C4H14Cl2NO8Sm in P21 by r²SCAN and r²SCAN+rVV10 (remark: signs depend on the cell's orientation) => electrons' part of the Pockels coefficient (r22) -0.21 pm/V, electrons' part of the Pockels coefficient (r61) 0.22 pm/V, electrons' part of the Pockels coefficient (r63) 0.12 pm/V, electrons' part of the Pockels coefficient (r43) -0.18 pm/V, electrons' part of the Pockels coefficient (r32) -0.16 pm/V, electrons' part of the Pockels coefficient (r52) 0.12 pm/V
cubic CsMgPO4·6H2O by r2SCAN => mean electronic permittivity 2.25